Calculated properties

- amorphous Si3N4 surface bearing 4.3 fluorine atoms and 4.3 NH groups per square nanometer, etch step (*N)SiF3 + HF(g) + HF(g) → *NH + HF(g) + SiF4(g) (HF breaking the last Si-N back bond, with a second HF as the proton's relay; once the site has reacted with 2 HF), at the Si atom initially coordinated to three F at 1.57, 1.57 and 1.58 Å and one N at 1.68 Å, breaking the 1.68 Å bond, 1.16 nm² supercell: transition-state theory on rev-vdW-DF2//r2SCAN+rVV10 (remark: r2SCAN+rVV10 missed its lab check on barriers; a higher saddle may lie on the way; a proton is already shared or passed in the adsorbed state; its edge-sharing tetrahedra may be unusually reactive; one patch of a glass that a learned potential made; one site of one small amorphous model; the reference surface relaxed to a lower form; the surface is metastable, as it has a lower form) log10 of the rate constant of crossing the barrier in s⁻¹ (from the adsorbed state, 25 °C) -10.7, log10 of the rate constant of crossing the barrier in s⁻¹ (from the adsorbed state, 250 °C) -0.9, log10 of the rate constant of crossing the barrier in s⁻¹ (from the adsorbed state, 600 °C) 4.4
- interstitial O2 in a-InGaZnO4 (cooling rate 3 K/ps), averaged over sites bordering voids: HISS (remark: a learned potential made the glass; not checked against measurements; it may sooner change its charge at most sites; a lower hop is often missed; one hop doesn't show how mobile it is; the sites that gave a value needn't be typical) lowest single-hop barrier (charge 0, O2 moves to another place) 1.82 eV
- interstitial Mg in amorphous Si4O5N2, total cell charge +2, mean over cells of the lowest-energy site: r2SCAN meta-GGA (remark: this method missed its lab check; a learned potential made the glass) distance from Mg to its nearest atom 2.00 Å
- wurtzite-structure Al0.75Sc0.25N containing 8.33 at.% calcium and 8.33 at.% hafnium relative to total cations, fully relaxed, one Al28Sc12Hf4Ca4N48 SQS, uniform switching through the layered hexagonal (P6_3/mmc) structure: r2SCAN+rVV10 (remark: not checked against measurements) switching barrier 79.9 meV per formula unit, energy of the reversed state relative to the start, with the dopants left in place 10.2 meV per formula unit, spontaneous polarization (half the charge switched along c) 101.7 μC/cm²
- (001)-oriented polar orthorhombic Hf0.5Zr0.5O2 (space group Pca2_1) between short-circuited carbon-terminated TaC(111) electrodes, 8 cation planes thick, ordered alloy, rock-salt TaC strained to fit the film, single domain, polarization counted from cubic fluorite: RPBE on r2SCAN+rVV10 geometries (remark: the same calculation in r2SCAN+rVV10 missed its lab check; an electrode reconstructed; an interface reacted; includes any change in the interface's bonding) change in the electron barrier on polarization switching (pointing away from the electrode minus toward it) -0.55 eV
- interstitial hydrogen near the interface between Si2N2O and Si(001), d = 2.7 Å into Si from interface 1, N-bonded (1) for q = +1, Si-bonded (1) for q = -1: HSE06 hybrid DFT (remark: one site in one model; a metastable level; this method missed its lab check) transition level above valence band of Si (0/-1) 0.66 eV, transition level below conduction band of Si (0/-1) 0.47 eV, transition level above valence band of amorphous Si2N2O (0/-1) 2.15 eV, transition level below conduction band of amorphous Si2N2O (0/-1) 2.86 eV
- splitting of surface-bound SiHCl3 into adsorbed SiHCl2 and one chlorine adatom on the silicon-terminated (10-12) face of NbSi2 precovered with 16.9 niobium atoms per square nanometer, A = 1.53 nm²: harmonic transition-state theory on optB88-vdW//rev-vdW-DF2 (remark: the same calculation in rev-vdW-DF2 missed its lab check on clean surfaces' barriers; the surface itself rearranges; counts from the reactant's rearranged layer; the layer is metastable; the path may rise further; only an estimate, as no saddle converged; may be too fast, as any rise to the separated fragments isn't counted; a reactant or product has no intact minimum) log10 of the reaction probability per collision from the gas (300 °C) 0.0
- H-containing amorphous SiOCN (11 at.% H, simulated as Si40O40N18C10H14), reaction Si-O + HBr → Si-Br + H-O of one molecule with one Si-O bond, single 1.63 Å bond picked for low TS energy, attacked Si 4-fold coordinated by O, leaving O 2-fold coordinated by Si, bond angle at that O 144°: PBE0-D3(BJ) on r2SCAN+rVV10 geometries (remark: the same calculation in r2SCAN+rVV10 missed its lab check on reaction energies; the glass is a bond-switching model) reaction energy (from the free gas and the empty glass, negative if favourable) -0.22 eV
- the reaction Ni(tmeda)(CH3)Cl* + H* → Ni(tmeda)Cl* + CH4* on Al-terminated Ni2Al3(10-11), tmeda: tetramethylethylenediamine: RPBE//rev-vdW-DF2 (remark: this method puts whole depositions too far uphill; a bond is so stretched that an adsorbate may be little more than its pieces) reaction energy (each species adsorbed separately) -0.75 eV
- (2×1)-reconstructed Si(100) surface with one Si–OH and one Si–H per dimer, all Si–OH on the same side of the row, Cl atom (bonded to Sn; Cl-Sn 2.33 Å; one of 3 alike) of intact adsorbed SnCl4, adsorbate coverage of 0.85 per nm²: PBEsol ΔSCF on r2SCAN+rVV10 geometries (remark: its lab check passed, but had no case like this; the surface is metastable, as it has a lower form; at best metastable, as a reacted form is lower; less sure, as electrons probably drifted into a level that the hole pulls down) core-level Cl 2p3/2 binding energy (from the vacuum level of the adsorbate-free surface, calibrated to one measured line) 203.80 eV
- IrF6 adsorbed on an IrSi(011) slab (axes b < a < c), Si-terminated and precovered with 5.1 F per nm², A = 1.57 nm²: r2SCAN+rVV10//rev-vdW-DF2 (remark: the same calculation in rev-vdW-DF2 missed its lab check on clean surfaces; an adsorbed state may be short-lived; it may split as it lands) change in adsorption energy from the clean surface (positive if weaker) 3.28 eV
- ZrO2:Ga (Pca2₁, 6.25% cation-site substitution, 1.56% of O sites vacant for charge balance), in-plane lattice fixed to the polar phase's (001) plane at +1% biaxial strain, most stable orientation of this phase, one Zr30Ga2O63 special quasirandom structure: HSE06 on r2SCAN+rVV10 geometries (remark: not checked against measurements) highest filled level relative to the polar Pca21 film's (aligned at the anions) -0.01 eV, lowest empty level relative to the polar Pca21 film's (aligned at the anions) 0.02 eV
- α-cristobalite SiO2(101) surface with 4.9 single silanol groups/nm², reaction O-Si(OMe)3* + H2O → O-Si(OH)(OMe)2* + MeOH (co-reactant's ligand exchange; following O-H* + Si(OMe)4 → O-Si(OMe)3* + MeOH; the grafted Si is bonded to one O of the surface), simulation cell of area 1.63 nm²: transition-state theory on rev-vdW-DF2//r2SCAN+rVV10 (remark: r2SCAN+rVV10 missed its lab check on barriers; a higher saddle may lie on the way) log10 of the rate constant of crossing the barrier in s⁻¹ (from the adsorbed state, 300 °C) 1.7, log10 of the rate constant of crossing the barrier in s⁻¹ (from the adsorbed state, 400 °C) 3.0
- In-N bond-breaking step in wet etching of InN (modeled by the In(OH)F(H2O)-NHIn(OH)2(H2O) cluster) by liquid water, 3 extra explicit H2O, pure water, hydrolysis reaction: ωB97M-V/SMD//B3LYP-D4 (remark: this method missed its lab check; includes the metal's uptake of water; the metal may hold too few waters; forms with a further bridge, which can be much lower, were left out) Gibbs energy of the reactant complex relative to the separated reactants (25 °C) -42.5 kJ/mol, Gibbs energy of the transition state relative to the separated reactants (In-N breaks and H transfer, 25 °C) 21.2 kJ/mol
- cleavage of the Si–Br bond in Si(SiH3)3–Br (a cluster model of halogen-etched silicon) by HF in aqueous solution, 4 extra explicit H2O, [etchant] = 1 M, associative pathway: r2SCAN-D4/SMD//B3LYP-D4 (remark: this method missed its lab check) Gibbs energy of the reactant complex relative to the separated reactants (25 °C) 33.2 kJ/mol, Gibbs energy of the intermediate relative to the separated reactants (adduct, 25 °C) -1.2 kJ/mol, Gibbs energy of the product complex relative to the separated reactants (25 °C) -19.3 kJ/mol
- bare (110)-oriented RuO2 surface, ordered monolayer of the carboxylic acid C5H10O2 (R-COOH → RCOO* + H*, R = butyl, H* on a surface anion), Γ = 3.4 molecules nm⁻², 2/cell: optB88-vdW on rev-vdW-DF2 geometries (remark: not checked against measurements; r2SCAN+rVV10's magnetism here may be an artefact; noisy by about 0.05 eV) work function of the uncoated surface 5.76 eV
- a-In-Zn-O (cation ratio In:Zn = 1:3), O atom (bonded to 1 In and 3 Zn; 3.27 Å from the defect) at interstitial H (charge -1; as a hydroxyl; nearest metals Zn at 2.4 Å, Zn at 2.7 Å, Zn at 2.7 Å, In at 2.8 Å and In at 2.9 Å): HSE06 on r2SCAN geometries (remark: such values missed their lab check; a learned potential made the glass; it may ionize in a larger cell; metals trap two of the electrons, and in HSE06 such forms are almost never as stable as charge +1; includes a lasting rearrangement of the glass) quadrupole coupling C_Q of ¹⁷O 2.31 MHz
- bare Ta(110), ordered monolayer of the phosphonic acid C10H6F17O3P (R-PO(OH)2 → RPO3H* + ½ H2, R = 1H,1H,2H,2H-perfluorodecyl), 3.26 molecules per nm², 1 per cell: rev-vdW-DF2 mean number of bonds to the surface 4 per molecule
- bare zinc-blende ZnS(110), recoil ejection of Zn from the surface, PKA: Zn with 3 Zn–S bonds to the surface, depth from topmost atom: 0.56 Å, direction: outward normal, cell: 1.22 nm², temperature: 0 K: r2SCAN meta-GGA mean length of its Zn-S bonds to the surface (before the kick) 2.26 Å, Bader charge of the kicked Zn (before the kick) 0.90 e, mean Bader charge of the S bonded to it (before the kick) -0.90 e
- C-type Y2O3, Si_Y-O_i complex, charge +1, C1 symmetry, local vibrational mode: the 5th highest of 5: r2SCAN meta-GGA (remark: its lab check passed, but had no case like this; may lie within the host's longitudinal optical band) harmonic wavenumber 641 cm-1, harmonic wavenumber (³⁰Si in place of ²⁸Si at the defect's Si) 638 cm-1, harmonic wavenumber (¹⁸O in place of ¹⁶O at the defect's O) 636 cm-1
- a free-standing (-111) film of 6 cation layers cut from monoclinic (P21/c) ZrO2, bare, doped with 1 Zn for Zr and 1 O vacancy per 44 Å² cell, dopants in the second cation layer: one-shot HSE06 on r2SCAN+rVV10 orbitals and geometries (remark: the same calculation in r2SCAN+rVV10 missed its lab check) segregation energy from the film's middle (negative if favorable) -0.459 eV per Zn
- outward O diffusion step at the RhAl(110) surface terminated by Al and Rh, 1.3 O/nm², subsurface (≤ 2.15 Å deep) → surface, most stable site of each: RPBE + harmonic transition-state theory on rescaled rev-vdW-DF2 geometries and vibrations (remark: not checked against measurements) log10 of the rate constant in s⁻¹ (200 °C) 11.5, log10 of the rate constant in s⁻¹ (300 °C) 11.7, log10 of the rate constant in s⁻¹ (400 °C) 11.8
- gaseous PtCl(cod), name: chloro(1,5-cyclooctadiene)platinum: ωB97M-V//ωB97X-D3(BJ) (remark: not checked against measurements) adiabatic electron affinity (the anion is rearranged) 1.77 eV
- the reaction CCHCH2CHCCHCHC* + O* → CCHCHCHCCHCHC* + OH* on Pt(111): rev-vdW-DF2 C-H distance in the transition state (breaking bond) 1.22 Å, H-O distance in the transition state (forming bond) 1.43 Å, magnitude of the transition state's imaginary frequency (rigid slab) 656 cm-1, net Bader charge on the adsorbate in the transition state -0.80 e, zero-point correction to the forward barrier -0.13 eV
- wurtzite ZnO (P63mc), Pd_i center, in the lowest-lying minimum on its diffusion path: DFT (PBEsol) (remark: a rival form or path lies close; not checked against measurements) relaxation volume (charge 0) 18.2 Å³
- Y-doped tetragonal (P42/nmc) Hf0.25Zr0.75O2 with Y on 6.25% of cation sites and compensating vacancies on 1.56% of O sites, fully relaxed, single Zr23Hf7Y2O63 SQS: r2SCAN+rVV10 volume per cation site 33.56 Å³
- 3C-SiC (F-43m), Cl_C center, total magnetization (μB): 0 for q = +3, 1 for q = +2: r2SCAN meta-GGA (remark: such values missed their lab check) relaxation energy (charge +3, from the geometry of charge +2) 0.13 eV, Huang Rhys factor (charge +3, from the geometry of charge +2) 1.4, effective phonon energy (charge +3, along the +3/+2 configuration coordinate) 70 meV, relaxation energy (charge +2, from the geometry of charge +3) 0.13 eV, Huang Rhys factor (charge +2, from the geometry of charge +3) 1.4, effective phonon energy (charge +2, along the +3/+2 configuration coordinate) 68 meV
- AlH(CH3) adsorbed on Al-terminated RuAl(100) precovered with 1.9 dmbd per nm², 1.61 nm² cell, dmbd: 2,3-dimethylbutadiene: rev-vdW-DF2 (remark: the program warned about an electronic state) net Bader charge on the adsorbate 0.43 e, work function change on adsorption -0.06 eV, highest harmonic wavenumber of the adsorbate 3013 cm-1
- AuAl2 (Fm-3m), Ca_Au center: r2SCAN meta-GGA Bader charge of Ca 1.32 e, magnetic moment of Ca 0 μB, relaxation volume 8.9 Å³, shortest Ca-Al distance 2.91 Å, shortest Ca-Au distance 3.01 Å
- aqueous-phase [Zn(C2H4NO2)3]−, distorted octahedral, singlet, ligand bound by 3 amine N and 3 carboxyl O; ligand, in any protonation state: glycinate: ωB97M-V/SMD//B3LYP-D4 with no outer waters lowest Wiberg bond order from Zn to the ligand's amine N 0.12, highest Wiberg bond order from Zn to the ligand's amine N 0.14, Wiberg bond order from Zn to the ligand's carboxyl O 0.10
- bixbyite In2O3 (Ia-3), Ga on In's site next to Mg on In's site, charge 0, spin 1/2, on the In site with 6 O at a mean 2.18 Å and the In site with 6 O at a mean 2.19 Å, about C1 symmetry, nucleus: In with 6 O at 2.13 to 2.29 Å, 4.7 Å from the atom with the most spin: DD-PBE0 on HSE06 geometries (remark: a lower, rearranged state exists) quadrupole coupling eQVzz/h of ¹¹⁵In -85.7 MHz, net spin on the atom (in its Voronoi cell) 0.001 electrons
- Nd:HfO2 in the antipolar Pbca phase, 6.25 cation% Nd, with compensating V_O on 1.56% of O sites, in-plane lattice fixed to the polar phase's (001) plane at -2% biaxial strain, most stable orientation of this phase, one Hf30Nd2O63 special quasirandom structure: HSE06 on r2SCAN+rVV10 geometries (remark: not checked against measurements; 4f levels left out) highest filled level relative to the polar Pca21 film's (aligned at the anions) -0.12 eV, lowest empty level relative to the polar Pca21 film's (aligned at the anions) 0.02 eV